Calculated properties

When gaseous SnH3(OH) (name: trihydrido(hydroxo)tin) is calculated with binary-encounter-Bethe (BEB) theory on G0W0 levels//ωB97X-D3(BJ) (remark: this method missed its lab check), the maximum of the total ionization cross section σ_ion(E) for electron collisions is 7.04 Å².
We ran binary-encounter-Bethe (BEB) theory on Hartree-Fock orbitals with an ωB97M-V threshold on gaseous P(OH)(OiPr)2 (name: hydroxydiisopropoxyphosphine) (remark: this method missed its lab check) and found that its maximum of the total ionization cross section σ_ion(E) for electron collisions is 22.5 Å².
When gaseous GeH(CF3) (name: hydrido(trifluoromethyl)germanium) is calculated with binary-encounter-Bethe (BEB) theory on Hartree-Fock orbitals with an ωB97M-V threshold (remark: this method missed its lab check), the maximum of the total ionization cross section σ_ion(E) for electron collisions is 7.69 Å².
We ran binary-encounter-Bethe (BEB) theory on G0W0 levels//ωB97X-D3(BJ) on gaseous TaOCl (name: chlorooxotantalum) (remark: not checked against measurements; a ground state's spin is unsure; spin-contaminated; lacks the spin-orbit correction) and found that its maximum of the total ionization cross section σ_ion(E) for electron collisions is 10.1 Å² and its electron energy E_max at peak ionization cross section is 71 eV.
We ran binary-encounter-Bethe (BEB) theory on Hartree-Fock orbitals with an ωB97M-V threshold on gaseous SnF4(OH2) (name: aquatetrafluorotin) (remark: this method missed its lab check; its ionization threshold is unsure) and found that its maximum of the total ionization cross section σ_ion(E) for electron collisions is 8.43 Å².
When gaseous InMe2(SH) (name: dimethyl(sulfanyl)indium) is calculated with binary-encounter-Bethe (BEB) theory on Hartree-Fock orbitals with an ωB97M-V threshold (remark: this method missed its lab check), the maximum of the total ionization cross section σ_ion(E) for electron collisions is 14.1 Å².
When gaseous IrCp(CO)(py) (name: carbonyl(cyclopentadienyl)(pyridine)iridium) is calculated with binary-encounter-Bethe (BEB) theory on G0W0 levels//ωB97X-D3(BJ) (remark: not checked against measurements), the maximum of the total ionization cross section σ_ion(E) for electron collisions is 38.3 Å² and the electron energy E_max at peak ionization cross section is 72 eV.
We ran binary-encounter-Bethe (BEB) theory on G0W0 levels//ωB97X-D3(BJ) on gaseous Os(OH)2 (name: dihydroxoosmium) (remark: not checked against measurements; a ground state's spin is unsure) and found that its maximum of the total ionization cross section σ_ion(E) for electron collisions is 10.8 Å² and its electron energy E_max at peak ionization cross section is 77 eV.
When gaseous [MgBr2]2 (name: magnesium dibromide dimer) is calculated with binary-encounter-Bethe (BEB) theory on Hartree-Fock orbitals with an ωB97M-V threshold (remark: this method missed its lab check), the maximum of the total ionization cross section σ_ion(E) for electron collisions is 20.2 Å².
When gaseous GeCl2(thf) (name: dichloro(tetrahydrofuran)germanium) is calculated with binary-encounter-Bethe (BEB) theory on G0W0 levels//ωB97X-D3(BJ) (remark: this method missed its lab check), the maximum of the total ionization cross section σ_ion(E) for electron collisions is 23.2 Å².
When gaseous CrI (name: chromium monoiodide) is calculated with binary-encounter-Bethe (BEB) theory on G0W0 levels//ωB97X-D3(BJ) (remark: not checked against measurements), the maximum of the total ionization cross section σ_ion(E) for electron collisions is 10.6 Å² and the electron energy E_max at peak ionization cross section is 61 eV.
When gaseous Rh(CO)4 (name: tetracarbonylrhodium) is calculated with binary-encounter-Bethe (BEB) theory on G0W0 levels//ωB97X-D3(BJ) (remark: not checked against measurements), the maximum of the total ionization cross section σ_ion(E) for electron collisions is 17.9 Å² and the electron energy E_max at peak ionization cross section is 88 eV.
When gaseous Te(OH)(OEt) (name: ethoxo(hydroxo)tellurium) is calculated with binary-encounter-Bethe (BEB) theory on G0W0 levels//ωB97X-D3(BJ) (remark: this method missed its lab check), the maximum of the total ionization cross section σ_ion(E) for electron collisions is 14.7 Å².